Calculated properties

Formula & Case & Functional & Remark & Bader charge on C in the ground state [e] & Bader charge on core-ionised C, counting the hole's positive charge [e] & Screening electrons gained by the adsorbate with the core hole (Bader count, which overstates charge transfer) \\
\hline
clean Ru(0001) & C atom (in C8H10ORu; bonded to 3 H and C) of reacted RuCpEt(CO)2 (split into C8H10ORu (on Ru) and CO (on Ru)), adsorbed at a surface density of 0.99 × 10¹⁴ per cm² & r2SCAN on r2SCAN+rVV10 geometries & other products may be lower & 0.01 & -1.11 & 0.67 \\